First-principles data

At the rSCAN level, HgSiNP [P3m1] (-0.75% [112̄0] uniaxial strain) shows a calculated minimum direct band gap of 0.316 eV.